First-principles data

Ga$_2$GeP$_4$Zn (space group I$\bar{4}$2m, no. 121), temperature: 400; HSE; κ$_L$ along the highest-κ$_L$ direction (BTE, HSE06, 400 K) 39.87 W/(m·K); mean phonon thermal conductivity κ$_{ph}$ at 400 K for isotopically pure material (Boltzmann transport, HSE06) 42.20 W/(m·K); four-phonon scattering fraction for heat-carrying phonons at 400 K (BTE, HSE06) 13.0 %; HSE06 BTE mean free path Λ$_{50}$ at 50% thermal conductivity accumulation at 400 K 428.4 nm; phonon thermal conductivity along a at 400 K from the BTE with HSE06 force constants 39.87 W/(m·K); κ$_{lat}$ along the b axis at 400 K from the phonon Boltzmann equation in HSE06 39.87 W/(m·K)